Computed values

tetragonal Sn3AgCs in I4mm was studied in r2SCAN+rVV10, where its atomic volume equals 30.0 Å³/atom.